Zn migration by the interstitial mechanism in TaB2 [P6/mmm] was studied in DFT-r2SCAN, where its magnetic moment of Zn in the lowest-energy state equals 0 μ_B, its defect relaxation volume in the ground state equals 20.8 Å³ and its d_min(Zn-B) in the lowest-energy configuration equals 1.97 Å. N on O's site next to Nb on Zr's site in monoclinic ZrO2 [P21/c] (charge +1, spin 1/2, on the O site with 3 Zr at a mean 2.09 Å, about C1 symmetry, nucleus: Zr with 6 O at 2.06 to 2.25 Å and 1 N at 2.19 Å, 2.19 Å from the atom with the most spin) was studied in DFT-HSE06 (remark: not checked against measurements; this charge is never the stable one), where its quadrupolar coupling constant of ⁹¹Zr equals -25.4 MHz and its electric field gradient asymmetry parameter equals 0.33.